First-principles data

4H-SiC, C_Si–O_C complex, 4H polytype, charge +1, spin 1/2, on the hexagonal site of C and the quasi-cubic site of Si, about Cs symmetry, nucleus: Si with 4 C at 1.87 to 1.91 Å, 2.67 Å from the atom with the most spin, mean of 2 alike by HSE06 hybrid DFT (remark: the isotropic part lacks core polarization) => isotropic ²⁹Si hyperfine coupling a -71.5 MHz, axial ²⁹Si hyperfine coupling b (A∥ = a + 2b) -4.45 MHz
diamond cubic Si in Fd-3m, N_Si–S_Si complex, charge 0, spin 1/2, about C3v symmetry, nucleus: Si with 4 Si at 2.36 to 2.37 Å, 5.92 Å from the atom with the most spin, mean of 6 alike by PBEsol on HSE06 geometries (remark: the cell is far too small for this state; sensitive to the k-mesh; the isotropic part lacks core polarization) => isotropic ²⁹Si hyperfine coupling a -15.1 MHz, axial ²⁹Si hyperfine coupling b (A∥ = a + 2b) -0.34 MHz
zinc-blende SiGe in F-43m, Mn_Si defect, an ordered alloy, charge 0, spin 3/2, about C3v symmetry, nucleus: Si with 4 Ge at 2.40 to 2.41 Å, 3.92 Å from the atom with the most spin, mean of 6 alike by HSE06 hybrid DFT (remark: may be spin-contaminated; sensitive to the k-mesh; the isotropic part lacks core polarization) => isotropic ²⁹Si hyperfine coupling a -3.87 MHz, axial ²⁹Si hyperfine coupling b (A∥ = a + 2b) 0.76 MHz
β-Si3N4, C_N–Si_N complex, charge +1, spin 1/2, on the N site with 3 Si at a mean 1.73 Å and the N site with 3 Si at a mean 1.73 Å, about C1 symmetry, nucleus: Si with 3 N at 1.73 to 1.76 Å and 1 C at 1.86 Å, 2.88 Å from the atom with the most spin by DD-PBE0 on HSE06 geometries (remark: this charge is never the stable one; the isotropic part lacks core polarization) => isotropic ²⁹Si hyperfine coupling a -23.9 MHz, axial ²⁹Si hyperfine coupling b (A∥ = a + 2b) -1.50 MHz
alpha-quartz SiO2, Ga_Si–Li_i complex, charge +1, spin 1/2, about C1 symmetry, nucleus: Si with 4 O at 1.59 to 1.70 Å, 1.7 Å from the atom with the most spin by PBEsol on HSE06 geometries (remark: HSE06, which gave the structure, may spread the hole too far; the isotropic part lacks core polarization) => isotropic ²⁹Si hyperfine coupling a 23.5 MHz, axial ²⁹Si hyperfine coupling b (A∥ = a + 2b) 0.24 MHz